Simulation summary

[HSE06 ΔSCF on r2SCAN geometries] melt-quenched amorphous InGaZnO₄ (quench rate 3 K/ps), Ga atom (with a share of the trapped electrons; neighbours O at 1.86, 1.91 and 1.93 Å; nearest metal Zn at 2.54 Å; 1.45 Å from the defect) at an O vacancy (charge 0; the missing O was bonded to 1 In, 1 Ga and 2 Zn; nearest metals Ga at 1.5 Å, Zn at 1.5 Å, In at 2.2 Å, Zn at 2.5 Å and Zn at 3.6 Å) (remark: not checked against measurements; a learned potential made the glass): core-level Ga 2p binding-energy shift (relative to its element's mean in the defect-free film) = -0.52 eV
[transition-state theory on ωB97M-V//r2SCAN+rVV10 with a CCSD(T) cluster correction] α-cristobalite SiO₂(101) surface with a single-silanol density of 4.9 nm⁻², reaction O-SiCl3* + H → O-SiCl2* + HCl (ligand's removal by a hydrogen atom; following O-H* + SiCl4 → O-SiCl3* + HCl; the grafted Si is bonded to one O of the surface), slab model with a 1.63 nm² lateral cell (remark: not checked against measurements): log10 of the rate of crossing the barrier in s⁻¹ (from the gas at 1 Torr, per free site, 100 °C) = -6.9, log10 of the rate of crossing the barrier in s⁻¹ (from the gas at 1 Torr, per free site, 200 °C) = -4.2, log10 of the rate of crossing the barrier in s⁻¹ (from the gas at 1 Torr, per free site, 300 °C) = -2.5, log10 of the rate of crossing the barrier in s⁻¹ (from the gas at 1 Torr, per free site, 400 °C) = -1.3